exit-channel complex of the gas-phase ZrH₂F₂ + SiH₄ → ZrH₃F + SiH₃F ligand exchange, singlet / ωB97X-D3(BJ) / Zr-F bond length (bond that breaks during the reaction) 2.32 Å / Mayer bond order of the reaction's scissile Zr–F bond 0.20 / Si-H bond length (bond that breaks during the reaction) 2.63 Å / Mayer bond order of the reaction's scissile Si–H bond 0.06 / Zr–H separation for the bond created by the reaction 1.87 Å / Mayer bond order for the zirconium–hydrogen bond established in the course of the reaction 0.88
intermediate structure of the gas-phase ligand exchange ZrF₄ + Al(N(CH₃)₂)3 ⟶ Zr(N(CH₃)₂)F₃ + Al(N(CH₃)₂)2F, singlet, with both the old and the new bonds / ωB97X-D3(BJ) / Zr-F bond length (bond that breaks during the reaction) 2.26 Å / Mayer bond order of the reaction's scissile Zr–F bond 0.29 / Al-N bond length (bond that breaks during the reaction) 1.88 Å / Mayer bond order of the reaction's scissile Al–N bond 0.73 / Zr–N separation for the bond created by the reaction 2.37 Å / Mayer bond order for the zirconium–nitrogen bond established in the course of the reaction 0.42
exit-channel complex of the gas-phase ZrF₄ + TiCl₄ → ZrClF₃ + TiCl₃F ligand exchange, singlet / ωB97X-D3(BJ) / Zr-F bond length (bond that breaks during the reaction) 2.22 Å / Mayer bond order of the reaction's scissile Zr–F bond 0.27 / Ti-Cl bond length (bond that breaks during the reaction) 4.52 Å / Mayer bond order of the reaction's scissile Ti–Cl bond 0.00 / Zr–Cl separation for the bond created by the reaction 2.33 Å / Mayer bond order for the zirconium–chlorine bond established in the course of the reaction 1.09
insertion reaction ZrF₄ + SiF₂ → Zr(SiF₃)F₃ in the gas phase / ωB97X-D3(BJ) (remark: a species has a lower isomer) / Zr···F distance for the cleaved bond in the product 3.67 Å / Mayer bond order between the formerly bonded Zr and F atoms in the product 0.02 / r(Zr–Si) for the bond formed in the product 2.75 Å / Mayer bond index for the Zr-Si bond formed in the product 0.92 / r(Si–F) for the bond formed in the product 1.60 Å / Mayer bond index for the Si-F bond formed in the product 1.14